When VNbCN (space group R3m) ((0001) in-plane biaxial strain of -2.4%) is calculated with r²SCAN, the strain normal to the (0001) plane is 1.720 %.